Computed values

Crystal, Symmetry, Theory, Result
monoclinic Zr₂Y₂N₃, #12, r²SCAN, Y 4d electron count per atom (filled states) 1.8; mean energy of the filled yttrium 4d states measured from the Fermi level -2.71 eV; Zr 4d electron count per atom (filled states) 2.5; mean energy of the filled zirconium 4d states measured from the Fermi level -2.81 eV; N 2p electron count per atom (filled states) 4.1; mean energy of the filled nitrogen 2p states measured from the Fermi level -4.24 eV
monoclinic Y₂TeSeS, #12, r2SCAN+rVV10, Y 4d electron count per atom (filled states) 1.8; Te 5s electron count per atom (filled states) 1.7; centroid of the occupied Te 5s PDOS (E_VBM = 0) -10.18 eV; Te 5p electron count per atom (filled states) 4.7; centroid of the occupied Te 5p PDOS (E_VBM = 0) -1.65 eV; Se 4p electron count per atom (filled states) 4.7
tetragonal Al₂Fe₉Ta, #123, r²SCAN, Ta 5d electron count per atom (filled states) 4.1; mean energy of the filled tantalum 5d states measured from the Fermi level -3.28 eV; Fe 3d electron count per atom (filled states) 6.8; mean energy of the filled iron 3d states measured from the Fermi level -2.70 eV; Al 3p electron count per atom (filled states) 2.6; mean energy of the filled aluminum 3p states measured from the Fermi level -4.06 eV
orthorhombic In₂Pd₂Mg₇, #71, r²SCAN, Pd 4d electron count per atom (filled states) 9.6; mean energy of the filled palladium 4d states measured from the Fermi level -3.40 eV; In 5s electron count per atom (filled states) 1.5; mean energy of the filled indium 5s states measured from the Fermi level -5.67 eV; In 5p electron count per atom (filled states) 3.2; mean energy of the filled indium 5p states measured from the Fermi level -2.52 eV
orthorhombic Zn₂Mg₉Ba₃, #71, r²SCAN, Ba 5p electron count per atom (filled states) 6.0; mean energy of the filled barium 5p states measured from the Fermi level -14.08 eV; Zn 3d electron count per atom (filled states) 10; mean energy of the filled zinc 3d states measured from the Fermi level -7.18 eV
orthorhombic InIr₂B₂, #70, r²SCAN, Ir 5d electron count per atom (filled states) 7.9; mean energy of the filled iridium 5d states measured from the Fermi level -4.29 eV; In 5s electron count per atom (filled states) 1.0; mean energy of the filled indium 5s states measured from the Fermi level -6.58 eV; In 5p electron count per atom (filled states) 1.7; mean energy of the filled indium 5p states measured from the Fermi level -4.83 eV
orthorhombic Zn₅Ni₆V, #65, r²SCAN, V 3d electron count per atom (filled states) 4.0; mean energy of the filled vanadium 3d states measured from the Fermi level -2.47 eV; Ni 3d electron count per atom (filled states) 9.0; mean energy of the filled nickel 3d states measured from the Fermi level -2.05 eV; Zn 3d electron count per atom (filled states) 10; mean energy of the filled zinc 3d states measured from the Fermi level -7.45 eV
orthorhombic Ga₂ZnSc, #63, r²SCAN, Ga 4p electron count per atom (filled states) 2.7; mean energy of the filled gallium 4p states measured from the Fermi level -3.52 eV
rhombohedral CuPt₈Ba₃, #160, r²SCAN, Ba 5p electron count per atom (filled states) 6.0; mean energy of the filled barium 5p states measured from the Fermi level -13.02 eV; Pt 5d electron count per atom (filled states) 9.1; mean energy of the filled platinum 5d states measured from the Fermi level -2.89 eV; Cu 3d electron count per atom (filled states) 9.9; mean energy of the filled copper 3d states measured from the Fermi level -1.95 eV
monoclinic GaZn₂Ca₈, #12, r²SCAN, Zn 3d electron count per atom (filled states) 10; mean energy of the filled zinc 3d states measured from the Fermi level -6.96 eV; Ga 4s electron count per atom (filled states) 1.7; mean energy of the filled gallium 4s states measured from the Fermi level -5.66 eV; Ga 4p electron count per atom (filled states) 3.8; mean energy of the filled gallium 4p states measured from the Fermi level -1.10 eV
Ba3PbBr8, I4/mmm, r2SCAN+rVV10, Ba 5p electron count per atom (filled states) 6.0; centroid of the occupied Ba 5p PDOS (E_VBM = 0) -11.14 eV; Pb 6s electron count per atom (filled states) 2.0; centroid of the occupied Pb 6s PDOS (E_VBM = 0) -6.39 eV; Pb 6p electron count per atom (filled states) 1.3; Br 4p electron count per atom (filled states) 5.7
cubic HfURb₂O₆, #225, r²SCAN, Hf 5d electron count per atom (filled states) 1.7; centroid of the occupied Hf 5d PDOS (E_VBM = 0) -2.64 eV; O 2p electron count per atom (filled states) 4.8; centroid of the occupied O 2p PDOS (E_VBM = 0) -1.70 eV
RbRhNpSe3, P21/m, r2SCAN+rVV10, Rb 4p electron count per atom (filled states) 6.0; mean energy of the filled rubidium 4p states measured from the Fermi level -11.36 eV; Rh 4d electron count per atom (filled states) 8.2; mean energy of the filled rhodium 4d states measured from the Fermi level -2.60 eV; Np 6d electron count per atom (filled states) 2.2; Np 5f electron count per atom (filled states) 4.1
monoclinic Pu₂ThNa₃Se₆, #12, r2SCAN+rVV10, Th 6d electron count per atom (filled states) 2.3; Th 5f electron count per atom (filled states) 0.6; mean energy of the filled thorium 5f states measured from the Fermi level -3.10 eV; Pu 6d electron count per atom (filled states) 1.9; Pu 5f electron count per atom (filled states) 5.6; mean energy of the filled plutonium 5f states measured from the Fermi level -0.91 eV
hexagonal TaKSi₃O₉, #188, r²SCAN, O 2p electron count per atom (filled states) 5.1; centroid of the occupied O 2p PDOS (E_VBM = 0) -2.68 eV
monoclinic WGdO₄I, #12, r²SCAN, Gd 5d electron count per atom (filled states) 1.2; centroid of the occupied Gd 5d PDOS (E_VBM = 0) -5.05 eV; Gd 4f electron count per atom (filled states) 7.1; centroid of the occupied Gd 4f PDOS (E_VBM = 0) -5.38 eV; W 5d electron count per atom (filled states) 3.1; centroid of the occupied W 5d PDOS (E_VBM = 0) -6.73 eV